Compound & Space group & Case & Theory & Remark & Result \\
\hline
the gas-phase dissociative electron attachment e⁻ + TeHI → TeH⁻ + I & - & - & B2GP-PLYP-D3(BJ)//ωB97X-D3(BJ) & not checked against measurements & thermochemical threshold energy at 0 K -0.38 eV \\
Pt$_{13}$In$_{9}$ & C2/m & structure optimized with r2SCAN, axes chosen so that a > c > b & HSE06 + Boltzmann transport with a constant mean free path & not checked against measurements & transverse orbital magnetoresistance Δρ/ρ (averaged over three axes, with field times mean free path at 100 T nm) 3.8 %; transverse orbital magnetoresistance Δρ/ρ (averaged over three axes, with field times mean free path at 1000 T nm) 82 %; longitudinal orbital magnetoresistance Δρ/ρ (averaged over three axes, with field times mean free path at 100 T nm) 2.0 %; longitudinal orbital magnetoresistance Δρ/ρ (averaged over three axes, with field times mean free path at 1000 T nm) 28 % \\
the aqueous half-reaction [MoOF2(OH)(H2O)2] + e⁻ ⇌ [MoF2(OH)3(H2O)]⁻ & - & - & r2SCAN-D4/SMD//B3LYP-D4 with 12 explicit outer waters & the method's mean absolute error on like measurements is 0.30 V & standard reduction potential vs SHE -0.75 V \\
surface-hydroxylated (0001) α-Al$_{2}$O$_{3}$ (areal density of bridging OH = 15.3 nm⁻²) & - & C atom (in C5HF6O2, which has no bond to the surface; bonded to O and 2 C; one of 2 alike) of reacted hexafluoroacetylacetone (enol) (split into C5HF6O2 (with no bond to the surface) and H (on O)), surface coverage 0.73 nm⁻² & PBEsol ΔSCF on r2SCAN+rVV10 geometries & its lab check passed, but had no case like this; other products may be lower; less sure, as electrons probably drifted into a level that the hole pulls down & core-level C 1s binding energy (from the vacuum level of the adsorbate-free surface, calibrated to one measured line) 291.52 eV \\
an isolated pair of neutral K and Se atoms & - & lowest electronic state found, head-on collision, by centre-of-mass energy & scalar-relativistic PBE0 & not checked against measurements & distance of closest approach (at 1 eV) 2.001 Å; distance of closest approach (at 3 eV) 1.872 Å; distance of closest approach (at 10 eV) 1.624 Å; distance of closest approach (at 30 eV) 1.336 Å; distance of closest approach (at 100 eV) 1.043 Å; distance of closest approach (at 300 eV) 0.774 Å \\
WC-type tantalum mononitride & - & Ir atom occupying a Ta lattice site ($\mathrm{Ir_{Ta}}$) & DFT (PBEsol) & not checked against measurements & relaxation volume 1.1 Å³; slope of the formation energy with tensile biaxial strain in the (001) plane -34 meV/%; slope of the formation energy with tensile strain under uniaxial stress along [100] -12 meV/% \\
gas-phase dissociation Ru(Me-amd)2(CO)⁺ → Ru(Me-amd)(CO)⁺ + Me-amd & - & Me-amd: N,N'-dimethylacetamidinato & ωB97M-V//ωB97X-D3(BJ) & not checked against measurements & dissociation energy at 0 K 3.55 eV \\
clean Cu(111) & - & bis(cyclopentadienyl)cobalt adsorbed on a full inhibitor layer of acetic acid (bound by AcOH → C2H3O2* + ½ H2; 6.7 per nm²), less one molecule per cell,, slab cell with a surface area of 1.48 nm² & r2SCAN+rVV10 & not checked against measurements & molecular adsorption energy (negative if bound) -0.81 eV \\
[TeCl$_{4}$(H$_{2}$O)$_{2}$] (solvent: water) & - & octahedral structure, 2S + 1 = 1 & ωB97M-V/SMD//B3LYP-D4 with no outer waters & - & HOMO energy -9.641 eV; LUMO energy (may be a diffuse state) -0.824 eV; continuum solvation energy -95.8 kJ/mol; dipole moment 8.60 D \\
clean Ru(0001) & - & reaction Ru(tmm)(CO)3 → C7H5O3Ru* + H* (by C-H scission; Ru(tmm)(CO)3 = tricarbonyl(trimethylenemethane)ruthenium) at a full inhibitor layer of butylamine (bound by BuNH2 → C4H10N* + ½ H2; 2.5 per nm²), in-plane cell area 1.57 nm², pressure of the gas 10 Pa & transition-state theory on optB88-vdW//r2SCAN+rVV10 & not checked against measurements; the inhibitors move aside, over an unknown barrier; with estimated vibrations & Arrhenius activation energy of the reaction from the adsorbed state (250 °C) 0.59 eV; log10 of the rate constant of the reaction from the adsorbed state in s⁻¹ (250 °C) 6.8; log10 of the reverse rate constant in s⁻¹ (250 °C) 9.0; log10 of the reaction probability per collision (250 °C) -4.1 \\
baddeleyite-type hafnia & - & Ta–Si complex ($\mathrm{Ta_{Hf}}$–$\mathrm{Si_{Hf}}$), charge +1, C1 symmetry, local vibrational mode: the 2nd highest of 2, mainly a stretch of O-Si & r2SCAN meta-GGA & its lab check passed, but had no case like this; may lie within the host's longitudinal optical band & harmonic wavenumber 865 cm-1; harmonic wavenumber (³⁰Si in place of ²⁸Si at the defect's Si) 858 cm-1; harmonic wavenumber (¹⁸O in place of ¹⁶O at an O 1.66 Å from the defect's Si) 838 cm-1 \\
amorphous Ga-Zn-O with Ga:Zn = 1:1 & - & O atom (bonded to 1 Ga and 3 Zn at 1.83 to 2.07 Å), melt-quench model no. 1, without defects & LAK on r2SCAN geometries & such values missed their lab check; a learned potential made the glass & quadrupole coupling C_Q of ¹⁷O 2.69 MHz \\